Relaxed structures from a DFT study of MoO2F2 adsorbed on Mo(110) precovered with 10.7 F per nm²

They can include metastable forms and reference structures, such as a clean host or a free molecule. Learned potentials proposed many of the starting structures, and made any amorphous part.

A slab (F14Mo65O2), relaxed in rev-vdW-DF2 with the first 32 atoms held:
81
Lattice="10.9074 0 0 -3.6358 10.2836 0 0 0 22.5" pbc="T T F"
Mo 0 0 6
Mo 2.727 0 6
Mo 5.454 0 6
Mo 8.181 0 6
Mo -0.909 2.571 6
Mo 1.818 2.571 6
Mo 4.545 2.571 6
Mo 7.272 2.571 6
Mo -1.818 5.142 6
Mo 0.909 5.142 6
Mo 3.636 5.142 6
Mo 6.363 5.142 6
Mo -2.727 7.713 6
Mo 0 7.713 6
Mo 2.727 7.713 6
Mo 5.454 7.713 6
Mo 0.909 1.285 8.226
Mo 3.636 1.285 8.226
Mo 6.363 1.285 8.226
Mo 9.089 1.285 8.226
Mo 0 3.856 8.226
Mo 2.727 3.856 8.226
Mo 5.454 3.856 8.226
Mo 8.181 3.856 8.226
Mo -0.909 6.427 8.226
Mo 1.818 6.427 8.226
Mo 4.545 6.427 8.226
Mo 7.272 6.427 8.226
Mo -1.818 8.998 8.226
Mo 0.909 8.998 8.226
Mo 3.636 8.998 8.226
Mo 6.363 8.998 8.226
Mo 4.558 2.581 10.393
Mo 7.272 2.573 10.427
Mo -2.705 7.707 10.385
Mo 0.017 7.698 10.432
Mo 2.743 7.711 10.444
Mo 5.469 7.732 10.425
Mo -0.906 10.277 10.411
Mo 8.188 0.003 10.527
Mo 10.891 0.027 10.462
Mo -0.889 2.589 10.476
Mo 1.781 2.589 10.461
Mo 0.923 5.137 10.506
Mo 3.664 5.114 10.513
Mo 6.386 5.12 10.546
Mo 9.087 5.142 10.538
Mo 1.849 10.253 10.491
Mo 3.556 1.27 12.468
Mo -1.829 9.052 12.506
Mo 6.231 1.248 12.637
Mo 1.854 6.377 12.595
Mo 4.503 6.444 12.63
Mo 7.268 6.572 12.641
Mo 6.486 8.888 12.637
Mo 9.013 1.351 12.652
Mo 2.782 3.648 12.734
Mo -0.027 3.831 12.74
Mo -0.808 6.589 12.71
Mo 0.999 8.864 12.742
Mo 0.918 1.187 12.839
Mo 5.485 3.614 12.761
Mo 8.215 3.659 12.767
Mo 3.741 8.794 12.794
O 4.7 0.398 13.914
O -0.618 8.344 14.042
F 7.56 0.517 14.063
F 0.469 5.657 14.099
F 3.141 5.846 14.137
F 5.877 5.983 14.106
F 8.582 5.981 14.096
F 10.286 0.905 14.243
F 1.288 3.08 14.199
F 4.172 3.56 14.333
F 6.889 3.673 14.334
F 5.277 8.709 14.303
F 9.601 3.651 14.352
F 2.375 8.503 14.35
Mo -0.871 10.283 14.691
F 2.948 1.509 15.771
F -2.286 9.702 15.768

A slab (F14Mo65O2), relaxed in rev-vdW-DF2 with the first 32 atoms held:
81
Lattice="10.9074 0 0 -3.6358 10.2836 0 0 0 22.5" pbc="T T F"
Mo 0 0 6
Mo 2.727 0 6
Mo 5.454 0 6
Mo 8.181 0 6
Mo -0.909 2.571 6
Mo 1.818 2.571 6
Mo 4.545 2.571 6
Mo 7.272 2.571 6
Mo -1.818 5.142 6
Mo 0.909 5.142 6
Mo 3.636 5.142 6
Mo 6.363 5.142 6
Mo -2.727 7.713 6
Mo 0 7.713 6
Mo 2.727 7.713 6
Mo 5.454 7.713 6
Mo 0.909 1.285 8.226
Mo 3.636 1.285 8.226
Mo 6.363 1.285 8.226
Mo 9.089 1.285 8.226
Mo 0 3.856 8.226
Mo 2.727 3.856 8.226
Mo 5.454 3.856 8.226
Mo 8.181 3.856 8.226
Mo -0.909 6.427 8.226
Mo 1.818 6.427 8.226
Mo 4.545 6.427 8.226
Mo 7.272 6.427 8.226
Mo -1.818 8.998 8.226
Mo 0.909 8.998 8.226
Mo 3.636 8.998 8.226
Mo 6.363 8.998 8.226
Mo 1.824 2.573 10.386
Mo 7.264 2.565 10.419
Mo 0.907 5.125 10.419
Mo 6.36 5.134 10.422
Mo -0.004 7.7 10.43
Mo 5.437 7.698 10.421
Mo -0.917 10.277 10.409
Mo 4.521 10.274 10.422
Mo -0.896 2.567 10.499
Mo 4.572 2.564 10.544
Mo -1.796 5.131 10.519
Mo 3.673 5.125 10.529
Mo -2.715 7.701 10.492
Mo 2.745 7.7 10.513
Mo -3.628 10.28 10.472
Mo 1.822 10.272 10.543
Mo 1.101 1.27 12.632
Mo 2.644 3.875 12.623
Mo 8.149 3.939 12.596
Mo 1.788 6.445 12.589
Mo 7.245 6.521 12.637
Mo 0.84 9.028 12.605
Mo 6.314 9.08 12.554
Mo 3.561 1.253 12.665
Mo 9.013 1.298 12.661
Mo 0.174 3.831 12.724
Mo -1.773 8.915 12.691
Mo 6.579 1.283 12.775
Mo 5.668 3.863 12.78
Mo -0.675 6.354 12.769
Mo 4.778 6.421 12.782
Mo 3.734 8.98 12.763
O 7.548 8.14 13.95
F 9.35 2.946 14.02
F 1.948 7.981 14.043
F 3.693 2.841 14.087
F 2.815 5.414 14.073
F 8.348 5.489 14.085
O 9.634 0.089 14.219
F 4.39 0.167 14.19
F 4.436 7.72 14.337
F -0.83 7.795 14.272
F 3.301 10.23 14.347
F 6.196 2.54 14.354
F -0.032 5.084 14.366
F 5.318 5.124 14.371
Mo -3.049 10.091 14.639
F 0.684 1.865 14.703
F -1.792 9.928 15.999

A slab (F14Mo65O2), relaxed in rev-vdW-DF2 with the first 32 atoms held:
81
Lattice="10.9074 0 0 -3.6358 10.2836 0 0 0 22.5" pbc="T T F"
Mo 0 0 6
Mo 2.727 0 6
Mo 5.454 0 6
Mo 8.181 0 6
Mo -0.909 2.571 6
Mo 1.818 2.571 6
Mo 4.545 2.571 6
Mo 7.272 2.571 6
Mo -1.818 5.142 6
Mo 0.909 5.142 6
Mo 3.636 5.142 6
Mo 6.363 5.142 6
Mo -2.727 7.713 6
Mo 0 7.713 6
Mo 2.727 7.713 6
Mo 5.454 7.713 6
Mo 0.909 1.285 8.226
Mo 3.636 1.285 8.226
Mo 6.363 1.285 8.226
Mo 9.089 1.285 8.226
Mo 0 3.856 8.226
Mo 2.727 3.856 8.226
Mo 5.454 3.856 8.226
Mo 8.181 3.856 8.226
Mo -0.909 6.427 8.226
Mo 1.818 6.427 8.226
Mo 4.545 6.427 8.226
Mo 7.272 6.427 8.226
Mo -1.818 8.998 8.226
Mo 0.909 8.998 8.226
Mo 3.636 8.998 8.226
Mo 6.363 8.998 8.226
Mo 1.814 2.565 10.433
Mo 0.857 5.123 10.386
Mo 3.617 5.128 10.445
Mo -0.025 7.746 10.445
Mo 2.764 7.724 10.415
Mo 0.012 0.011 10.485
Mo 2.71 0.021 10.489
Mo 5.455 0.016 10.472
Mo 8.184 0.01 10.524
Mo 4.539 2.577 10.482
Mo 7.268 2.573 10.492
Mo 9.993 2.577 10.477
Mo 6.342 5.139 10.464
Mo 9.061 5.15 10.47
Mo -2.721 7.713 10.451
Mo 5.451 7.748 10.465
Mo 1.615 6.43 12.527
Mo 0.979 9.016 12.53
Mo 9.06 1.338 12.625
Mo -0.029 3.891 12.607
Mo 4.462 6.424 12.621
Mo 7.168 6.441 12.646
Mo 6.39 8.919 12.635
Mo 6.302 1.206 12.741
Mo 3.654 1.421 12.667
Mo 0.953 1.452 12.668
Mo 5.389 3.863 12.708
Mo 8.094 3.928 12.652
Mo 2.619 3.988 12.673
Mo -0.964 6.466 12.711
Mo -1.868 8.928 12.674
Mo 3.471 8.866 12.831
O 4.042 4.838 13.952
F -0.232 9.922 13.984
F 5.311 10.009 14.045
F 7.847 2.25 14.08
F -0.323 2.277 14.113
F -1.222 4.779 14.124
F 6.899 4.799 14.144
F -2.895 10.115 14.069
F 2.404 2.199 14.176
F 5.12 2.203 14.188
O 4.069 7.54 14.346
F -1.455 7.643 14.32
F 6.775 7.651 14.287
F 2.782 10.166 14.358
Mo 2.629 6.316 14.745
F 1.653 7.554 15.746
F 2.108 4.88 15.828

A slab (F14Mo65O2), relaxed in rev-vdW-DF2 with the first 32 atoms held:
81
Lattice="10.9074 0 0 -3.6358 10.2836 0 0 0 22.5" pbc="T T F"
Mo 0 0 6
Mo 2.727 0 6
Mo 5.454 0 6
Mo 8.181 0 6
Mo -0.909 2.571 6
Mo 1.818 2.571 6
Mo 4.545 2.571 6
Mo 7.272 2.571 6
Mo -1.818 5.142 6
Mo 0.909 5.142 6
Mo 3.636 5.142 6
Mo 6.363 5.142 6
Mo -2.727 7.713 6
Mo 0 7.713 6
Mo 2.727 7.713 6
Mo 5.454 7.713 6
Mo 0.909 1.285 8.226
Mo 3.636 1.285 8.226
Mo 6.363 1.285 8.226
Mo 9.089 1.285 8.226
Mo 0 3.856 8.226
Mo 2.727 3.856 8.226
Mo 5.454 3.856 8.226
Mo 8.181 3.856 8.226
Mo -0.909 6.427 8.226
Mo 1.818 6.427 8.226
Mo 4.545 6.427 8.226
Mo 7.272 6.427 8.226
Mo -1.818 8.998 8.226
Mo 0.909 8.998 8.226
Mo 3.636 8.998 8.226
Mo 6.363 8.998 8.226
Mo 8.197 0.016 10.439
Mo 4.587 2.575 10.447
Mo 6.394 5.134 10.403
Mo -2.71 7.688 10.436
Mo -0.915 10.28 10.431
Mo 1.822 10.272 10.421
Mo 10.888 0.015 10.474
Mo -0.893 2.569 10.523
Mo 1.787 2.588 10.466
Mo 7.279 2.566 10.536
Mo -1.788 5.146 10.491
Mo 0.935 5.134 10.472
Mo 3.661 5.121 10.484
Mo 0.003 7.697 10.455
Mo 2.74 7.713 10.495
Mo 5.459 7.71 10.463
Mo 3.587 1.245 12.486
Mo 8.214 3.872 12.628
Mo 7.306 6.411 12.583
Mo 3.661 8.943 12.605
Mo -1.826 9.002 12.589
Mo 6.4 9.049 12.615
Mo 6.346 1.005 12.703
Mo 8.996 1.149 12.746
Mo 2.831 3.7 12.724
Mo 0.128 3.927 12.689
Mo 5.506 3.881 12.715
Mo 4.771 6.234 12.651
Mo 1.837 6.326 12.653
Mo -0.714 6.511 12.727
Mo 0.945 8.931 12.699
Mo 1.022 1.2 12.834
O 4.734 0.396 13.985
F 9.535 3.011 14.011
F 4.89 8.032 14.043
F 7.558 8.027 14.03
O -0.561 8.255 14.026
F 8.588 5.621 14.054
F 3.211 5.651 14.089
F 2.285 8.125 14.109
F 10.351 0.45 14.208
F 1.279 3.001 14.185
F 6.858 3.538 14.226
F 4.23 3.333 14.256
F 0.421 5.588 14.256
F 7.667 1.023 14.361
Mo -0.788 10.234 14.718
F 2.945 1.476 15.797
F -2.151 9.598 15.83

A slab (F12Mo64), relaxed in rev-vdW-DF2 with the first 32 atoms held:
76
Lattice="10.9074 0 0 -3.6358 10.2836 0 0 0 22.5" pbc="T T F"
Mo 0 0 6
Mo 2.727 0 6
Mo 5.454 0 6
Mo 8.181 0 6
Mo -0.909 2.571 6
Mo 1.818 2.571 6
Mo 4.545 2.571 6
Mo 7.272 2.571 6
Mo -1.818 5.142 6
Mo 0.909 5.142 6
Mo 3.636 5.142 6
Mo 6.363 5.142 6
Mo -2.727 7.713 6
Mo 0 7.713 6
Mo 2.727 7.713 6
Mo 5.454 7.713 6
Mo 0.909 1.285 8.226
Mo 3.636 1.285 8.226
Mo 6.363 1.285 8.226
Mo 9.089 1.285 8.226
Mo 0 3.856 8.226
Mo 2.727 3.856 8.226
Mo 5.454 3.856 8.226
Mo 8.181 3.856 8.226
Mo -0.909 6.427 8.226
Mo 1.818 6.427 8.226
Mo 4.545 6.427 8.226
Mo 7.272 6.427 8.226
Mo -1.818 8.998 8.226
Mo 0.909 8.998 8.226
Mo 3.636 8.998 8.226
Mo 6.363 8.998 8.226
Mo -0.904 2.594 10.445
Mo 1.812 2.586 10.447
Mo 4.524 2.583 10.415
Mo 7.261 2.58 10.433
Mo -2.715 7.726 10.408
Mo 0.015 7.718 10.417
Mo 2.739 7.717 10.43
Mo 5.472 7.732 10.445
Mo -0.899 10.281 10.426
Mo -0.002 0.013 10.469
Mo -1.805 5.127 10.55
Mo 3.659 5.127 10.539
Mo 6.386 5.124 10.536
Mo 1.849 10.25 10.459
Mo 4.573 10.269 10.511
Mo 0.931 5.134 10.554
Mo 3.595 1.218 12.519
Mo 6.271 1.323 12.508
Mo -1.721 8.944 12.543
Mo 0.905 1.224 12.567
Mo 9.046 1.344 12.603
Mo 1.792 6.469 12.596
Mo 4.49 6.465 12.614
Mo 0.935 9.016 12.615
Mo -0.94 6.539 12.656
Mo 7.239 6.543 12.671
Mo 6.489 8.865 12.708
Mo 2.745 3.639 12.817
Mo 5.486 3.62 12.799
Mo 0.039 3.693 12.796
Mo 8.253 3.683 12.783
Mo 3.658 8.858 12.757
F 7.537 0.559 13.997
F 10.354 0.534 14.06
F 3.096 5.767 14.072
F 0.39 5.882 14.101
F 5.826 5.875 14.097
F 8.563 5.939 14.146
F 5.146 8.622 14.293
F 2.185 8.744 14.293
F 1.416 3.527 14.392
F 4.159 3.467 14.378
F -1.268 3.597 14.385
F 6.92 3.575 14.354
